Task: estimate the HSE06 on r2SCAN geometries result for the nearest metal to an H on metal at interstitial H (charge -1) in amorphous In2O3 (remark: such values missed their lab check, which had only other elements; a learned potential made the glass; some sites aren't minima in HSE06; some sites include a lasting rearrangement of the glass; most sites probably have a lower form).
Answer: average magnitude of C_Q = e²qQ/h for ¹¹⁵In over 28 sites where the species is In 231 MHz, ¹¹⁵In nuclear quadrupole coupling constant C_Q (absolute value, minimum over 28 indium sites) 80 MHz, upper end of the range of ¹¹⁵In C_Q magnitudes at 28 indium sites 505 MHz, ¹¹⁵In C_Q magnitude std. dev. (1σ, 28 In sites) 90 MHz, mean magnitude of the nuclear quadrupole coupling constant C_Q of ¹¹⁵In over the 8 sites bonded to 4 O and 1 H 216 MHz and mean magnitude of the nuclear quadrupole coupling constant C_Q of ¹¹⁵In over the 16 sites bonded to 5 O and 1 H 244 MHz

Task: estimate the PBEsol result for the open step edge parallel to [112̄] between (111) terraces of Ni (Fm3̄m) (no reconstruction, monolayer-high, from the (465) vicinal surface with 12.2 Å wide terraces) (remark: the same calculation in r2SCAN+rVV10 missed its lab check).
Answer: step energy per repeat unit along the edge 854 meV and step formation energy β per unit length 201.5 meV/Å

Q: What does RPBE//rev-vdW-DF2 give for Ni(CO)₄* on Ni/Si-terminated NiSi(111) precovered with 4.3 I*/nm² (cell cross-section 1.16 nm^2) (remark: the same calculation in rev-vdW-DF2 missed its lab check on clean surfaces)?
A: The E_ads (negative if bound) is 0.23 eV.

Q: What does LC-ωPBE-D3(BJ)/SMD//B3LYP-D4 give for the aqueous cleavage of the Si-O bond of Si(OH)2-O in the ring Si(OH)2O(SiH2O)4 (a cluster model of SiO2) by OH⁻ with N(CH3)4⁺ (3 extra explicit H2O, [preassociated etchant] = 1 M, associative mechanism) (remark: this method missed its lab check; the change with temperature is unreliable)?
A: The lg(k/s⁻¹) per bond from Eyring theory at 80 °C and c(preassociated etchant) = 1 mol/L is 2.2.

Task: estimate the DD-RSH-CAM result for Pd_Sc in cubic Sc₂O₃ (Ia3̄) (site 8a, first coordination shell 6 × O, average site–O distance 2.12 Å).
Answer: d_NN(Pd–O) at q = -2 2.32 angstrom, Pd displacement from the ideal lattice site, charge state -2 0.00 angstrom, d_NN(Pd–O) at q = -3 2.11 angstrom and Pd displacement from the ideal lattice site, charge state -3 1.08 angstrom

Q: What does HSE06 ΔSCF on r2SCAN+rVV10 geometries give for a surface N atom (bonded to 3 Ga, and to In of the adsorbate; level with the adsorbate-free surface's top heavy atom) beside intact adsorbed InMe3 on GaN(101̄0) (clean surface) (adsorbate coverage of 1.01 per nm²) (remark: its lab check passed, but had no case like this; at best metastable, as a reacted form is lower)?
A: The E_B(N 1s) (adsorbate-free surface E_vac = 0, calibrated to one experimental line) is 401.63 eV and the XPS chemical shift of N 1s from the substrate component is -0.16 eV.

Q: What does optB88-vdW//rev-vdW-DF2 give for the elementary step Ru(cymene)(chd)(ads) → Ru(cyclo[C(CH(CH₂)(CH₃))CHCHC(CH₃)CHCH])(chd)(ads) + H(ads) on Ru(101̄5) at a NH precoverage of 5.9 nm⁻² (1.69 nm² cell, chd: 1,3-cyclohexadiene, cymene: p-cymene) (remark: the same calculation in rev-vdW-DF2 missed its lab check on clean surfaces' barriers; the layer rearranges into a higher form than its reference, and a lower one may exist; the search may have missed a lower arrangement of the layer; a lower path, on which other bonds change too, may exist)?
A: The E_TS relative to the gas-phase reactant is -1.23 eV and the ΔE_TS relative to the clean surface (gas-phase reference for both) is 3.48 eV.

Q: What does B2GP-PLYP-D3(BJ)//ωB97X-D3(BJ) give for the gas-phase dissociative ionization e⁻ + Ti(C5Me5)H3 → TiH3⁺ (rearranged) + C5Me5 + 2 e⁻ (remark: not checked against measurements)?
A: The thermochemical threshold at 0 K is 11.27 eV.

Task: estimate the rev-vdW-DF2 result for a bilayer of SnSSe (S-Sn-Se from the bottom) on ZrSe2 sliding from AbC AcB to AbC BaC stacking (sites lettered from the bottom, anions in capitals, strained to a common lattice) (remark: not checked against measurements; rough, as the gap is nearly or fully closed).
Answer: change in the electrostatic potential discontinuity, top-side minus bottom-side vacuum -155.2 mV and 2D switchable OOP polarization (half the absolute change in dipole moment per area) 0.687 pC/m

Q: What does RPBE//rev-vdW-DF2 give for the reaction I2* → 2 I* on N-terminated ε-TaN(10-11) (remark: no saddle, as the path falls straight to the products; a reactant or product has no intact minimum)?
A: The E_max(proposed path) − E(gas-phase reactant) is -0.44 eV.

Q: What does r2SCAN+rVV10 give for the band of the C-H stretch of CH bonded to two C and Ru (the lower in wavenumber of 2 such; 3 modes per cell) at the reacting site after the step Ru(chd)(CO)3 → Ru(chd)(CO)2* + CO (chd = 1,3-cyclohexadiene) on low-cristobalite SiO₂(101) (single-silanol coverage: 4.9 nm⁻²) (supercell cross-section 1.6 nm²) (remark: such values missed their lab check in r2SCAN+rVV10; the product may have lower forms)?
A: The min. harmonic freq. in the band is 3118 1/cm and the maximum harmonic wavenumber among the band's modes is 3134 1/cm.

Q: What does RPBE on r2SCAN+rVV10 geometries give for a wurtzite Al₀.₈₆Sc₀.₁₄N(0001) thin-film capacitor with its top and bottom Ni(111) electrodes shorted together (8 cation layers thick, ordered alloy with minority cations in zigzag chains, fcc Ni strained to match the film, abrupt interfaces, single domain) (remark: the same calculation in HSE06 missed its lab check)?
A: The n-type SBH (polarization away from the interface) is 1.81 eV, the n-type Schottky barrier with polarisation pointing towards the interface is 2.07 eV, the p-type SBH (polarization away from the interface) is 1.73 eV and the E_F − E_V at the interface that the polarisation points towards is 1.47 eV.